| formula | space group | case | functional | remark | result |
|---|---|---|---|---|---|
| L10 NiFe | P4/mmm | +2.25% uniaxial strain along [110] | MEAM (force field) | - | strain energy per atom 1.487 meV atom⁻¹; axial stress under uniaxial loading (tensile positive) 1.861 GPa |
| COTe | R3m, rhombohedral | -1% [11-20] uniaxial strain | optB88-vdW | - | average volume per atom 26.6 Å³ per atom |
| Ca5Au4Tl | P4/mmm, tetragonal | - | SevenNet-0 (machine-learned potential) | - | Voigt–Reuss–Hill shear modulus 14.48 GPa; Young's modulus E in the Hill approximation 39.19 GPa; second-order elastic constant C11 65.16 GPa; second-order elastic constant C12 36.29 GPa; second-order elastic constant C13 35.88 GPa; second-order elastic constant C33 55.81 GPa |
| GeBiSe | C2/m | - | B3PW91 | doubtful | calculated E_gap 0.66 eV |
| Zr8Ir5RhCo2 | Cm | - | vdW-DF2 | - | DOS within ~0.4 eV of E_F 0.656 states/eV per atom |
| AgCu4NiSn2 | Pm, monoclinic | biaxially strained by -1% in the (010) plane | WC | - | DOS within ~0.2 eV of E_F 0.384 states/eV per atom; strain energy per atom 1.788 meV atom⁻¹; average in-plane stress (σ_xx + σ_yy)/2 (tensile > 0) -1.943 GPa |
| In3Al3S2Te4 | Cm, monoclinic | - | rev-vdW-DF2 | - | average volume per atom 31.0 Å³ per atom |
| InAl3PSb3 | Pmm2 | - | MACE-MPA-0 (machine-learned potential) | - | average volume per atom 28.5 Å³ per atom |
| TiCo2NiSi5 | P3m1, trigonal | +0.8% [11-20] uniaxial strain | GFN1-xTB (tight binding) | - | strain energy per atom 0.423 meV atom⁻¹; axial stress under uniaxial loading (tensile positive) 1.189 GPa |
| AgCO3 | R-3c, rhombohedral | biaxially strained by +1% in the (0001) plane | CHGNet 0.3.0 (machine-learned potential) | - | strain energy per atom 0.381 meV atom⁻¹; average in-plane stress (σ_xx + σ_yy)/2 (tensile > 0) 0.488 GPa |
| Sr2OTe | P4/nmm | at 6 GPa | DFT (PBEsol) | - | photon energy at which the absorption coefficient reaches 10 μm⁻¹ 2.913 eV; reflectance (589 nm) 21.92 %; index of refraction n for 589 nm light 2.758; k (589 nm) 0.085; index of refraction n for 193 nm light 1.848; k (193 nm) 1.877 |
| BaAl2ZrO6 | R32, rhombohedral | lattice parameters set to BaAl2TiO6 values | SCAN | - | electron effective mass m* 1.57 m_0 |
| MgTiFe4 | F-43m, cubic | -0.5% [111] uniaxial strain | DFT (PBEsol) | doubtful | a 6.667 Å; D_calc 6.625 g/cm^3; nearest-neighbor distance averaged over all atoms 2.483 Å; minimum distance from Mg to its nearest neighbors 2.756 Å; maximum first-shell Mg–neighbour separation r_max 2.890 Å; mean transverse normal strain 0.117 % |
| CdZn2SeTe2 | P3m1 | - | hybrid DFT (HSE06) | - | average volume per atom 29.0 Å³ per atom |
| FeNiSe | P-3m1, trigonal | lattice parameters set to FeNiTe values | rev-vdW-DF2 | - | nearest-neighbor distance averaged over all atoms 2.441 Å; mean distance between the selenium site and the 7 closest atoms 2.618 Å |
| NpTe | Pm-3m, cubic | - | DFT (r2SCAN) | - | ΔE_f -1.13 eV/atom |